When Al4SbP3 (P21) is calculated with PET-OMAD-S+D3(BJ) (machine-learned potential), the average volume per atom is 19.6 Å^3/atom.
We ran r2SCAN+D3(BJ) on Te2 V1 (P-3m1, no. 164) ([1-100]–[0001] shear strain: +2.4%) (remark: doubtful: the cells may be in different spin or electronic states, so their differences needn't come from the stated change) and found that its density of states within about 0.2 eV of the Fermi energy is 0.662 states/eV per atom, its mean Fermi velocity ⟨vF⟩ is 2.586 10⁵ m/s, its degree of spin polarisation around EF is 69.80 %, its largest local magnetic moment (spin contribution) is 1.639 μB, its energy difference ΔE with respect to the unstrained lattice is -0.447 meV/atom and its shearing stress is 0.292 GPa.
We ran DFT-PBEsol on Al1 C1 Ga3 O4 (Cc, no. 9) and found that its average volume per atom is 13.4 Å^3/atom.
We ran RS-DDH on sellaite (MgF2) and found that its calculated direct band gap is 12.73 eV. In the lab, MgF2 (P42/mnm) shows a band gap of 12.2 eV.